First-principles data

| crystal | system | functional | effective number of nearest neighbors of Ge | mean bond length at Ge sites [Å] | effective number of nearest neighbors of Zr | mean bond length at Zr sites [Å] | effective number of nearest neighbors of Ce | mean bond length at Ce sites [Å] |
|---|---|---|---|---|---|---|---|---|
| ZrO2 + 3.12 at.% Ge + 3.12 at.% Ce (cation basis), orthorhombic Pbca, antipolar | unstressed, disorder represented by a single Zr30GeCeO64 quasirandom cell | r2SCAN+rVV10 | 5.7 | 1.956 | 6.8 | 2.149 | 6.7 | 2.256 |